Within HSE, Be replacing Si in β-Si3N4 (defect charge of -2) is found to have a distance between Be and its nearest N neighbour of 1.73 Å, a bond-stretching force constant k between Be and its nearest N neighbor of 4.1 eV/Å², a distance between Be and its 2nd closest neighboring N atom of 1.74 Å, a Be–N stretching force constant for the 2nd nearest N atom of 3.7 eV/Å², a distance from Be to each of its 3rd to 4th closest N neighbors of 1.75 Å and a radial force constant per pair for the 3rd to 4th shortest Be–N distances of 3.4 eV/Å².